First-principles data

junction between β-(Al0.25Ga0.75)2O3 and β-(Al0.375Ga0.625)2O3 grown on β-(Al0.375Ga0.625)2O3(010) by a dielectric-dependent hybrid + SOC → E_c(β-(Al0.375Ga0.625)2O3) - E_c(β-(Al0.25Ga0.75)2O3) 0.298 eV, computed E_g(β-(Al0.25Ga0.75)2O3) 5.62 eV, computed E_g(β-(Al0.375Ga0.625)2O3) 5.97 eV
P21/c SrBiO3(011) on 4H SiC(0001)A, fit 2 by r2SCAN+rVV10 with HSE06 band edges → E_v(SrBiO3) - E_v(SiC) 0.205 eV, E_c(SrBiO3) - E_c(SiC) -1.85 eV
P-3m1 BaMg2P2(0001) on P-421m BaSe3(101) by r2SCAN+rVV10 → ideal work of separation 0.775 J m-2, smallest cross-interface atomic separation 2.32 Å, potential step due to the interface dipole -0.0123 eV
2D heterostructure tungsten ditelluride/Mo0.75W0.25S2 by r2SCAN+rVV10 → interface binding energy 17.7 meV Å⁻², d_int 3.64 Å, interface dipole barrier -0.119 eV
Au(111) on MoN(10−10) (δ-MoN structure) by r2SCAN+rVV10 → ideal work of separation 1.74 J m-2, min(W_sep, 2γ_metal) 1.74 J m-2, Young contact angle θ_Y 65.3 deg, metal–substrate distance 1.99 Å
hexagonal Ti6ZnIn intermetallic [P-6m2, No. 187] by r²SCAN → mass density 5.60 g/cm³, energy relative to competing phases 42 meV/atom, cohesion energy 4.12 eV per atom, N(E_F) 0.65 per eV per atom
boron arsenide (110) [F-43m] grown on yttrium oxyfluoride (0001) [R-3m] by r2SCAN+rVV10 → ideal work of separation 0.512 J m-2, smallest cross-interface atomic separation 1.46 Å, potential step due to the interface dipole 1.61 eV
scandium disilicate (010) [C2/m] grown on molybdenum ditelluride (0001) [P63/mmc] by r2SCAN+rVV10 → ideal work of separation 0.437 J m-2, smallest cross-interface atomic separation 3.04 Å, potential step due to the interface dipole 0.0680 eV
nickel germanide (011) [Pnma] grown on CaCd2As2 (10-11) [P-3m1] by r2SCAN+rVV10 (remark: this method failed a lab check: work of separation) → ideal work of separation 1.12 J m-2
CoGa (110) [Pm-3m] grown on CdZnTe2 (100) [P-4m2] [zincblende (110)] by r2SCAN+rVV10 (remark: this method failed a lab check: work of separation) → ideal work of separation 0.999 J m-2
Cs2Se3 (010) [Cmc21] grown on magnesium sulfide (100) [Fm-3m], fit 2 by r2SCAN+rVV10 → ideal work of separation 0.328 J m-2, smallest cross-interface atomic separation 2.85 Å, potential step due to the interface dipole -1.78 eV
strontium oxide (100) [Fm-3m] grown on gallium oxide (0001) [R-3c], fit 2 by r2SCAN+rVV10 → ideal work of separation 1.57 J m-2, smallest cross-interface atomic separation 1.86 Å, potential step due to the interface dipole -1.22 eV